Simulation summary

Calculations on a neutral Al vacancy in wurtzite AlP (P63mc) (36-atom cell, Al-rich) with MACE-MPA-0+D3(BJ) (machine-learned potential) yield a defect formation enthalpy ΔHf of 4.0 eV.
Calculations on a neutral missing Se atom (site 1 of 3) in In2Ga2SSe3 (#156) (biaxial ε∥ = +1%, (0001) plane in the ordered lattice's basis, cell size 32 atoms, μi at pure-element values) with PBE+D3(BJ) yield a defect formation enthalpy ΔHf of 2.0 eV.
Calculations on a neutral missing Ga atom (site 2 of 6) in Ga6NP2As3 (#8) (pure-element reservoirs, 36-atom supercell) with PET-OMAD-S (machine-learned potential) yield a defect formation enthalpy ΔHf of 4.0 eV.
Calculations on a neutral Pt self-interstitial in tetragonal Pt2Si (supercell of 24 atoms, under platinum-rich conditions) with DFT (PBEsol) yield a defect formation enthalpy ΔHf of 2.3 eV.
With PET-OMat-S (machine-learned potential), we obtain for a neutral missing N atom in BN (#42) (supercell of 24 atoms, under boron-rich conditions) (remark: doubtful: it includes the strain energy of another functional's geometry) a defect formation enthalpy ΔHf of 4.6 eV.
Calculations on a neutral missing Co atom in Mn2CoCuSb2 (#160) (pure-element reservoirs, 24-atom supercell) with DFT (PBEsol) (remark: doubtful: it includes the strain energy of another functional's geometry) yield a defect formation enthalpy ΔHf of 1.1 eV.
Calculations on the neutral H interstitial in HfTaC2 (#166) (pure-element reservoirs, 28-atom supercell) with DFT (PBE) (remark: doubtful: it includes the strain energy of another functional's geometry) yield a defect formation enthalpy ΔHf of 1.7 eV.
Calculations on a neutral missing C atom (site 3 of 3) in Zr4WC5 (#166) (pure-element reservoirs, 30-atom supercell) with r2SCAN meta-GGA (remark: doubtful: it includes the strain energy of another functional's geometry) yield a defect formation enthalpy ΔHf of -0.2 eV.
Calculations on a neutral Sb self-interstitial in GeBiSb3Te7 (#156) (pure-element reservoirs, 36-atom supercell) with rev-vdW-DF2 yield a defect formation enthalpy ΔHf of 2.2 eV.
Calculations on a neutral Si-on-Ge antisite in GeSi4 (R-3m) (30-atom cell, Ge-rich) with PW91 (remark: doubtful: it includes the strain energy of another functional's geometry) yield a defect formation enthalpy ΔHf of -0.1 eV.
With DFT (PBEsol), we obtain for a neutral missing Na atom in NaHS (#11) (pure-element reservoirs, 36-atom supercell) (remark: doubtful) a defect formation enthalpy ΔHf of 3.2 eV.
With DFT (PBE), we obtain for a neutral missing N atom (next to 4 In and 2 Sc) in Sc3In2AlN6 (#8) (pure-element reservoirs, 36-atom supercell) (remark: doubtful: it includes the strain energy of another functional's geometry) a defect formation enthalpy ΔHf of 1.8 eV.
With PET-MAD-S 1.6 (machine-learned potential), we obtain for a neutral missing N atom in anti-NiAs-type NbN (supercell of 36 atoms, under niobium-rich conditions) a defect formation enthalpy ΔHf of -0.7 eV.
With RPBE, we obtain for the neutral H interstitial in cubic ZnTe (supercell of 32 atoms, under tellurium-rich conditions) (remark: doubtful: it includes the strain energy of another functional's geometry) a defect formation enthalpy ΔHf of 2.2 eV.
Calculations on the neutral H interstitial in Ga2O3 (#2) (supercell of 30 atoms, under gallium-rich conditions) with PBE+D3(BJ) (remark: doubtful: it includes the strain energy of another functional's geometry) yield a defect formation enthalpy ΔHf of 1.0 eV.
Calculations on a neutral La self-interstitial in La2NiSi3 (#187) (pure-element reservoirs, 24-atom supercell) with DFT-LDA yield a defect formation enthalpy ΔHf of 3.1 eV.